We ran PBEsol on the GeO$_2$ (001) surface (C2/m, #12) (thickness t = 10.6 Å) and found that its ionization energy is 8.34 eV.
When the Ni$_2$TaP$_2$ (10$\bar{1}$1) surface (P$\bar{3}$m1, #164) (thickness t = 13.8 Å) is calculated with r2SCAN, the work function is 4.54 eV.
We ran HSE06 on a (001) thin film of AgHf (approx. thickness 13 Å, Zr instead of the outermost Hf) and found that its computed band gap is 0.00 eV.
We ran r2SCAN on Zn$_{13}$Au$_3$ (Amm2, #38) and found that its density of states within about 0.4 eV of the Fermi level is 0.293 states/eV per atom.